With r2SCAN+rVV10//rev-vdW-DF2, we obtain for the reaction AlCl3* → AlCl2* + Cl* on Al-terminated θ-CuAl2(001) precovered with 21.9 Cu per nm² (1.46 nm² cell) (remark: the same calculation in rev-vdW-DF2 missed its lab check on clean surfaces' barriers; the layer has a lower arrangement that the search missed; the barrier may be too high, as the path starts above the reactants' lowest state; the saddle has no imaginary mode on a rigid slab; the surface itself rearranges; counts from the reactant's rearranged layer; the top may be too high, as its layer is in a higher form than the reactant's; the layer is metastable; the saddle is mainly another motion than the bond's breaking) an E_a,app (from the gas-phase reactant) of -2.92 eV and a TS energy shift, covered minus clean surface, gas-referenced of -1.45 eV.
With RPBE//rev-vdW-DF2, we obtain for the WSi2(112) surface reaction cyclo[CH2CH2CH2CH2CH2CH2]* → cyclo[CH2CH2CH2CH2CH2CH]* + H* (tetragonal crystal structure, silicon termination) an E_a,app (from the gas-phase reactant) of 1.80 eV.
With RPBE//rev-vdW-DF2, we obtain for the reaction Rh(cod)(Cp)* → Rh(cyclo[CH2CH2CHCHCH2CHCHCH])(Cp)* + H* on Rh(111) (cod: 1,5-cyclooctadiene) an E_a,app (from the gas-phase reactant) of 1.08 eV.
Calculations on CO* → C* + O* on CO-precovered Ru(10-15) (8.9 CO/nm²) (1.35 nm² cell) with optB88-vdW//rev-vdW-DF2 (remark: the same calculation in rev-vdW-DF2 missed its lab check on clean surfaces' barriers; the layer rearranges into a higher form than its reference, and a lower one may exist; the search may have missed a lower arrangement of the layer; any barrier to entering the layer is left out) yield an E_a,app (from the gas-phase reactant) of -0.38 eV.